Simulation summary

- In4Al2PSb5 (No. 156), (0001) in-plane biaxial strain of +1.5%: DFT-r2SCAN lattice constant a 4.518 Å, lattice constant c 21.95 Å, density 4.934 g/cm³, mean distance to the nearest neighbour 2.719 Å, shortest distance from In to its first shell of neighbours 2.576 Å, longest distance from In to its first shell of neighbours 2.847 Å
- AuAg (No. 141): DFT-r2SCAN lattice constant a 4.123 Å, lattice constant c 8.186 Å, density 14.55 g/cm³, mean distance to the nearest neighbour 2.905 Å
- MgZnCd2Te4 (No. 8), (010) in-plane biaxial strain of -3%: DFT-r2SCAN lattice constant a 14.62 Å, lattice constant b 4.662 Å, lattice constant c 7.636 Å, density 5.342 g/cm³, mean distance to the nearest neighbour 2.702 Å, shortest distance from Cd to its first shell of neighbours 2.794 Å
- Zr4CSb2P (P-3m1): DFT-r2SCAN lattice constant a 3.650 Å, lattice constant c 13.62 Å, density 6.881 g/cm³, mean distance to the nearest neighbour 2.604 Å
- ZrF4 (No. 43): DFT-r2SCAN lattice constant a 9.674 Å, lattice constant b 10.59 Å, lattice constant c 5.748 Å, density 3.772 g/cm³, mean distance to the nearest neighbour 1.971 Å [expt.: ZrF4 (monoclinic, C2/c): density 4.6 g/cm³ (single crystal)]
- hcp Cd (P63/mmc): DFT-r2SCAN lattice constant a 2.961 Å, lattice constant c 5.800 Å, density 8.479 g/cm³, mean distance to the nearest neighbour 2.961 Å, shortest distance from Cd to its first shell of neighbours 2.961 Å, longest distance from Cd to its first shell of neighbours 3.366 Å [expt.: a = 2.98, c = 5.62 Å (hcp, 298 K), density 8650 kg/m³, or 8.65 g/cm³ (hcp, 293 K)]
- Al4Si (No. 87): DFT-r2SCAN lattice constant a 6.242 Å, lattice constant c 3.954 Å, density 2.932 g/cm³, mean distance to the nearest neighbour 2.784 Å
- Nb3Ru (No. 225), at p = 10 GPa: DFT-r2SCAN lattice constant a 6.341 Å, density 9.893 g/cm³, mean distance to the nearest neighbour 2.746 Å, shortest distance from Nb to its first shell of neighbours 2.746 Å, longest distance from Nb to its first shell of neighbours 2.746 Å, change in volume -4.154 %
- RbCaH2F (No. 123): DFT-r2SCAN lattice constant a 4.492 Å, lattice constant c 4.463 Å, density 2.702 g/cm³, mean distance to the nearest neighbour 2.424 Å, shortest distance from Ca to its first shell of neighbours 2.232 Å, longest distance from Ca to its first shell of neighbours 2.246 Å
- SnGeSi (No. 44): DFT-r2SCAN lattice constant a 4.148 Å, lattice constant b 4.163 Å, lattice constant c 17.77 Å, density 4.751 g/cm³, mean distance to the nearest neighbour 2.522 Å
- Cd2Zn2S3Se (Cmm2), +2.4% uniaxial strain along [010]: DFT-r2SCAN lattice constant a 7.985 Å, lattice constant b 8.226 Å, lattice constant c 5.674 Å, density 4.729 g/cm³, mean distance to the nearest neighbour 2.424 Å, shortest distance from Zn to its first shell of neighbours 2.365 Å
- VPd7 (No. 139), under uniaxial strain of +2% in the [110] direction: DFT-r2SCAN lattice constant a 3.944 Å, lattice constant c 15.14 Å, density 11.23 g/cm³, mean distance to the nearest neighbour 2.691 Å, shortest distance from V to its first shell of neighbours 2.668 Å, longest distance from V to its first shell of neighbours 2.817 Å
- VMoP2 (No. 164): DFT-r2SCAN lattice constant a 3.174 Å, lattice constant c 6.329 Å, density 6.281 g/cm³, mean distance to the nearest neighbour 2.403 Å
- chalcopyrite-type LiPN2: DFT-PBEsol lattice constant a 4.532 Å, lattice constant c 7.244 Å, density 2.943 g/cm³, mean distance to the nearest neighbour 1.753 Å [expt.: a = 4.566, c = 7.145 Å (tetragonal)]
- cubic SrF2 (No. 225): DFT-r2SCAN lattice constant a 5.797 Å, density 4.284 g/cm³, mean distance to the nearest neighbour 2.510 Å, mean distance from F to its 4 nearest neighbours 2.510 Å [expt.: a = 5.8 Å (fluorite type), density 4.2 g/cm³]
- NbCo2 (No. 71): DFT-PBEsol lattice constant a 2.683 Å, lattice constant b 3.507 Å, lattice constant c 7.985 Å, density 9.318 g/cm³, mean distance to the nearest neighbour 2.509 Å